First-principles data

According to DD-PBE0, the peroxide state of self-trapped holes (charge +2) in amorphous Ga-Zn oxide with cation ratio Ga:Zn = 1:1 (within a few Å of an O site at E<sub>V</sub>, initially d(O–Ga) = 1.81 Å and d(O–Zn) = 1.88, 1.96 Å) (remark: a learned potential made the glass; not checked against measurements, and a related check on crystals missed; one site in one model; includes a lasting rearrangement of the glass) has a (2+/0) thermodynamic transition level below the conduction band edge of 2.86 eV and a (2+/0) thermodynamic transition level above the valence band edge of 1.58 eV.
At the DD-PBE0 level, an O vacancy holding one H in amorphous InGaZnO4 of low density (4.75 g/cm³) (mean over sites) (remark: a learned potential made the glass; not checked against measurements; some of its traps are shallow in r2SCAN, and may ionise in a larger cell) shows a (+/−) thermodynamic transition level below the conduction band edge of 0.22 eV and an E<sub>CBM</sub> − ε(+1/-1), with any energy-lowering hop made in each charge state of 0.10 eV.
At the HISS level, N on O's site in amorphous In-Ga-Zn oxide (In:Ga:Zn = 3:1:1) (at an O site originally bonded to Zn at 2.00 Å, Zn at 2.06 Å, In at 2.12 Å, In at 2.21 Å) (remark: a learned potential made the glass; not checked against measurements, and a related check on crystals missed; one site in one model) shows a (+/−) thermodynamic transition level below the conduction band edge of 1.00 eV and a (+/−) thermodynamic transition level above the valence band edge of 2.01 eV.
At the HISS level, N_O in amorphous Ga-Zn oxide (Ga:Zn = 1:5) (4-fold O site, pre-defect Zn–O distances 1.82/2.05/2.12/2.18 Å) (remark: a learned potential made the glass; not checked against measurements, and a related check on crystals missed; a single hole may be bound too weakly; one site in one model) shows a (+/0) thermodynamic transition level below the conduction band edge of 2.17 eV, a (0/−) thermodynamic transition level below the conduction band edge of 1.20 eV, a (+/0) thermodynamic transition level above the valence band edge of 1.22 eV and a (0/−) thermodynamic transition level above the valence band edge of 2.19 eV.
At the r²SCAN level, Cl_O in amorphous In-Ga-Zn-O (In:Ga:Zn = 2:3:1) (parent site O, CN = 3: Ga (1.83 Å), In (2.01 Å), In (2.33 Å)) (remark: a learned potential made the glass; not checked against measurements; one site in one model; the ion has left its site, so it's more like an interstitial near a neutral vacancy) shows a (+/−) thermodynamic transition level below the conduction band edge of -0.21 eV.
At the DD-PBE0 level, Cl_O in amorphous In-Ga-Zn-O (In:Ga:Zn = 5:1:6) (parent site O, CN = 3: Ga (1.82 Å), In (2.13 Å), In (2.19 Å)) (remark: a learned potential made the glass; not checked against measurements; one site in one model) shows a (+/−) thermodynamic transition level below the conduction band edge of -1.20 eV.
According to HSE06 (relaxed in HSE06), N_O in amorphous In-Zn oxide (In:Zn = 1:5) (on a fourfold-coordinated O site with Zn (1.90, 1.91, 1.92 Å) and In (2.30 Å) neighbors in the pristine host) (remark: a learned potential made the glass; not checked against measurements, and a related check on crystals missed; the RPA puts such levels lower in energy; one site in one model; may include the glass's own relaxation) has a (+/−) thermodynamic transition level below the conduction band edge of 0.89 eV.
According to HSE06 (relaxed in HSE06), amorphous indium gallium zinc oxide (In:Ga:Zn = 4:1:1 in atomic ratio) with interstitial oxygen (at a site where it rests at charge 0 as a peroxide ion, with O bonded to In at 2.12 Å, Ga at 2.18 Å, and O bonded to Zn at 1.97 Å, In at 2.12 Å) (remark: a learned potential made the glass; not checked against measurements, and a related check on crystals missed; the RPA puts such levels lower in energy; one site in one model; includes a lasting rearrangement of the glass; the glass itself moved as HSE06 relaxed it) has a (0/2−) thermodynamic transition level below the conduction band edge of 1.19 eV.